Calculated properties

gaseous AsCl2(NEt2), name: dichloro(diethylamino)arsine by binary-encounter-Bethe (BEB) theory on G0W0 levels//ωB97X-D3(BJ) (remark: not checked against measurements) -> total electron-impact ionization cross section at 70 eV 24.7 Å², total electron-impact ionization cross section at 100 eV 23.7 Å², total electron-impact ionization cross section at 200 eV 18.4 Å², total electron-impact ionization cross section at 500 eV 10.6 Å², total electron-impact ionization cross section at 1000 eV 6.36 Å²
In-Ga-Zn oxide (amorphous, 1:4:1 metal atomic ratio), O atom (bonded to 1 In and 2 Ga; 3.16 Å from the defect) at an O vacancy (charge +2; the missing O was bonded to 1 Ga and 2 Zn; nearest metals Ga at 2.2 Å, Zn at 2.4 Å, Zn at 2.6 Å, Ga at 3.2 Å and Ga at 3.5 Å) by r2SCAN (remark: such values missed their lab check; a learned potential made the glass; includes a lasting rearrangement of the glass) -> quadrupole coupling C_Q of ¹⁷O 4.30 MHz, field-gradient asymmetry η 0.69
In-Ga-Zn oxide (amorphous, 3:1:1 metal atomic ratio), In atom (bonded to 6 O at 2.03 to 2.33 Å), defect-free, quenched sample 8 by HSE06 on r²SCAN geometries (remark: such values missed their lab check, which had only other elements; a learned potential made the glass) -> quadrupole coupling C_Q of ¹¹⁵In 165 MHz
tantalum disilicide (TaSi2) (P6_222), V_Ta–S complex, S next to 5 Si and 1 Ta, including the vacancy's formation, S taken from H2S with release of H2, removed Ta referred to the pure element by PBEsol on rescaled r²SCAN geometries (remark: not checked against measurements) -> solution energy (without zero-point energy) 4.41 eV, solution energy (with zero-point energy from r2SCAN) 4.32 eV
Co(iPr-amd)2 adsorbed on Co/Si-terminated CoSi(100) precovered with 2.6 CH3 per nm², 1.56 nm² cell, iPr-amd: N,N'-diisopropylacetamidinate by rev-vdW-DF2 (remark: this method missed its lab check on clean surfaces; a bond is so stretched that an adsorbate may be little more than its pieces; close to its periodic image, so may depend on the cell's size) -> change in adsorption energy from the clean surface (positive if weaker) 1.07 eV
freestanding (101)-oriented Hf0.5Zr0.5O2 thin film 8 cation layers thick, cut from the ferroelectric orthorhombic Pca2_1 phase, polar axis c, Hf and Zr in alternate planes, with 1 HCl taken up on each face per 37 Å² cell by r²SCAN+rVV10 (remark: not checked against measurements; it may have no barrier to the lower form; only metastable) -> spacing between cation layers 1 and 2 (counted from the polarization's positive face) 1.511 Å, spacing between cation layers 2 and 3 (counted from the polarization's positive face) 1.937 Å, spacing between cation layers 3 and 4 (counted from the polarization's positive face) 1.787 Å, spacing between cation layers 4 and 5 (counted from the polarization's positive face) 1.864 Å, spacing between cation layers 5 and 6 (counted from the polarization's positive face) 1.820 Å, spacing between cation layers 6 and 7 (counted from the polarization's positive face) 1.895 Å
SiC (polytype 4H, P63mc) with 7.6×10²⁰ cm⁻³ of O impurities at 1.56% occupancy of the C sublattice, periodic array of neutral dopants, site beside 4 Si (quasi-cubic), at the undoped r2SCAN lattice, site symmetry m by r2SCAN (remark: not checked against measurements; another form is close in energy, and other methods may prefer it) -> lattice strain along c if the cell were freed 0.142 %, lattice strain perpendicular to c if the cell were freed 0.036 %, linear lattice strain per dopant density 0.94 Å³, calculated change in the band gap from the dopants' lattice strain alone -0.005 eV
amorphous indium-gallium oxide (3:1 In:Ga), In atom (bonded to 5 O; 3.75 Å from the defect) at an O vacancy holding two H (charge 0; as two H on metals; the missing O was bonded to 2 In and 2 Ga; nearest metals Ga at 1.8 Å, In at 2.3 Å, Ga at 2.5 Å, In at 2.6 Å and Ga at 3.5 Å) by LAK on r²SCAN geometries (remark: such values missed their lab check, which had only other elements; a learned potential made the glass) -> quadrupole coupling C_Q of ¹¹⁵In -246 MHz
tetragonal (P42/nmc) ZrO2 co-doped with 12.5 at.% Al and 6.25 at.% W (cation basis), stress-free, one quasi-random Zr26Al4W2O64 cell by HSE06 on r²SCAN+rVV10 geometries (remark: not checked against measurements; the tetragonal cell is distorted, and is tetragonal only on average) -> calculated band gap (counting any defect levels) 4.34 eV
SiH2I2 adsorbate on a tetragonal MoSi2(112) slab with Si termination and a pre-existing I adlayer of 5.6 atoms nm⁻², 1.24 nm² cell by rev-vdW-DF2 (remark: the surface itself rearranges; the search may have missed a lower arrangement of the layer) -> net Bader charge on the adsorbate 0.00 e, work function change on adsorption 0.11 eV, highest harmonic wavenumber of the adsorbate 2199 cm-1
B4C (Cm), interstitial K by G0W0@r²SCAN + r²SCAN relaxation energies (remark: a lower state may be missing; the carriers may be the host's own; the host's gap may be too narrow; not converged with the cell's size; not checked against measurements) -> transition level above valence band (+1/0) 2.62 eV
O vacancy close to the SiO2/Si0.25Ge0.75(001) interface, with unstrained Si0.25Ge0.75, 5.6 Å into the amorphous SiO2 from interface 2, at a site bonded to 2 Si, Fermi level at the VBM of Si0.25Ge0.75, against O2 molecules by HSE06 (remark: one site in one model; not checked against measurements) -> formation energy (charge 0) 5.53 eV
α-cristobalite SiO2(101) surface with 4.9 single silanol groups per nm², band of the Si-O stretch of OH bonded to Si (mixed with the motion of the slab's own bonds; 5 modes per cell) at the reacting site after the step O-HfCl3* + Me2NNH2 → O-HfCl2(NHNMe2)* + HCl (earlier: HfCl4 binds at O-H and loses Cl as HCl), 1.6 nm² cell by PBEsol (remark: such values missed their lab check in r2SCAN+rVV10; the product may have lower forms) -> harmonic wavenumber (intensity-weighted mean) 950 cm-1
Ru(0001), with a quarter layer of O in hcp hollows (2×2), band of the bend of CH bonded to two C and Pt (the 4th highest in wavenumber of 5 such; 3 modes per cell) at the reacting site after the step Pt(MeCp)Me3 → C9H15Pt* + H* (Pt(MeCp)Me3 dissociates at a C-H bond of the ring's methyl), 1.0 nm² cell by rev-vdW-DF2 (remark: not checked against measurements; the product may have lower forms) -> infrared intensity (per cell, field normal to the surface) 4.9 km/mol
bare In0.5Ga0.5As(110) surface, Cl atom (bonded to Mo) of intact adsorbed MoO2Cl2, coverage 0.69 per nm² by r²SCAN ΔSCF on r²SCAN+rVV10 geometries (remark: not checked against measurements; the alloy is an ordered stand-in) -> initial-state part of the Cl 2p3/2 shift (relative to Cl bonded to Mo in gaseous MoO2Cl2) -0.99 eV
dicobalt hexacarbonyl tert-butylacetylene adsorbed on hydroxylated monoclinic HfO2(-111), with 2.3 terminal OH, 2.3 bridging OH and 2.3 H2O per nm², coverage 0.76 per nm², intact by r²SCAN+rVV10 (remark: not checked against measurements) -> adsorption energy (negative if bound) -1.02 eV
hexagonal boron nitride, Si at the B position, at the measured lattice, charge 0, spin 1/2, about C3v symmetry, nucleus: B with 3 N at 1.43 to 1.46 Å, 2.63 Å from the atom with the most spin, mean of 6 alike by r²SCAN on HSE06 geometries -> quadrupole coupling eQVzz/h of ¹¹B 3.71 MHz, net spin on the atom (in its Voronoi cell) 0.008 electrons
bare TiN(100) surface, C atom (in C2H6Al; bonded to 3 H and Al; one of 2 alike) of the adsorbed product of the step AlMe3 → AlMe2* + Me*, coverage 0.86 per nm² by RPBE ΔSCF on r²SCAN+rVV10 geometries (remark: not checked against measurements; the program warned about the relaxation's electronic state; the product may have lower forms) -> core-level C 1s binding-energy shift (relative to C bonded to 3 H and Al in gaseous AlMe3, after adding the adsorbate-free surface's work function) -2.61 eV
NH2/NH-terminated β-Si3N4(0001) with 6.0 NH2 nm⁻² and 6.0 NH nm⁻², N atom (in C2CoNO3; bonded to O and Co) of the adsorbed product of the step Co(CO)3(NO) → Co(CO)2(NO)* + CO, coverage 0.67 per nm² by r²SCAN ΔSCF on r²SCAN+rVV10 geometries (remark: not checked against measurements; the product may have lower forms) -> initial-state part of the N 1s shift (relative to N bonded to O and Co in gaseous Co(CO)3(NO)) -2.17 eV
gaseous SnMe3(vinyl), name: trimethyl(vinyl)tin by binary-encounter-Bethe (BEB) theory on G0W0 levels//ωB97X-D3(BJ) (remark: not checked against measurements) -> total electron-impact ionization cross section at 10 eV 0.0449 Å², total electron-impact ionization cross section at 12 eV 1.07 Å², total electron-impact ionization cross section at 15 eV 3.20 Å², total electron-impact ionization cross section at 20 eV 7.91 Å², total electron-impact ionization cross section at 30 eV 14.3 Å², total electron-impact ionization cross section at 50 eV 18.9 Å²
P on Si's site with added H near the interface of nitrided SiO2 on 4H-SiC(11-20), 2.2 Å into the 4H-SiC from interface 1 by HSE06 (remark: one site in one model; its depth differs with its charge; not checked against measurements) -> binding energy (positive if bound) relative to a free H atom (charge +1 before and after) 0.68 eV, binding energy (positive if bound) relative to a free H atom (Fermi level at the VBM of 4H-SiC) 3.32 eV, binding energy (positive if bound) relative to a free H atom (Fermi level at mid-gap of 4H-SiC) 1.76 eV, binding energy (positive if bound) relative to a free H atom (Fermi level at the CBM of 4H-SiC) 2.03 eV
clean Si(001)-2×1, strained by +1.5% in its plane, reaction SiH3CH3(g) → SiH2CH3* + H* (dissociative adsorption) at the two atoms of one dimer (bare Si and bare Si), 2.44 nm² cell by HSE06-D3(BJ)//r²SCAN+rVV10 (remark: r2SCAN+rVV10 missed its lab check on barriers) -> activation barrier (from the adsorbed state) 0.32 eV, overall barrier (largest rise from any state to a later one) 0.32 eV
gaseous Co(CF3)(CO)4, name: tetracarbonyl(trifluoromethyl)cobalt by binary-encounter-Bethe (BEB) theory on G0W0 levels//ωB97X-D3(BJ) (remark: not checked against measurements) -> total electron-impact ionization cross section at 10 eV 0.110 Å², total electron-impact ionization cross section at 12 eV 0.482 Å², total electron-impact ionization cross section at 15 eV 1.16 Å², total electron-impact ionization cross section at 20 eV 3.86 Å², total electron-impact ionization cross section at 30 eV 10.0 Å², total electron-impact ionization cross section at 50 eV 16.5 Å²
reaction Al(CH3CH(CH2)CH3)(iPr-amd)* → Al(CH3CH(CH2)CH3)* + iPr-amd* on Al-terminated Ni2Al3(10-11), iPr-amd: N,N'-diisopropylacetamidinate by harmonic transition-state theory on rev-vdW-DF2 (remark: this method missed its lab check on barriers) -> log10 of the forward rate constant in s⁻¹ (200 °C) 2.2, log10 of the forward rate constant in s⁻¹ (300 °C) 4.4, log10 of the forward rate constant in s⁻¹ (400 °C) 5.9, log10 of the backward rate constant in s⁻¹ (300 °C, per site at unit coverages) 1.8